DFT results

According to r2SCAN, monoclinic HfNbVN$_3$ (#8) has a heat of formation of -1.32 eV atom⁻¹.
According to rMS-RPBEl, hexagonal CaLiP (#194) has a heat of formation of -1.02 eV atom⁻¹.